Computed values

orthorhombic Sr₂CdSb₂ [#36] by r2SCAN -> V/N 34.1 Å3/atom